DFT results

At the r²SCAN on HSE06 geometries level, Lu on Hf's site in monoclinic HfO2 (P21/c) (charge 0, spin 1/2, about C1 symmetry, nucleus: Lu with 7 O at 2.14 to 2.33 Å, part of the defect, 2.25 Å from the atom with the most spin) (remark: a lower, rearranged state exists; the isotropic part lacks core polarization) shows an A_iso(¹⁷⁵Lu) of -21.4 MHz and an anisotropic ¹⁷⁵Lu hyperfine constant b (A∥ = a + 2b) of 2.13 MHz.